DFT-r2SCAN predicts that a (010)-oriented surface of In2Pd (Fddd) (12.3 Å film) has a calculated band gap of 0.00 eV.
DFT-PBEsol predicts that Sc substituting for Y in a sheet of Y2CI2 (1 in 14) has an EA of 4.66 eV.